DFT results

compound, space group, theory, avg. distance from Ti to its 12 NNs [Å]
Pt₄AgTiCu₄, Pmmm, r2SCAN, 2.733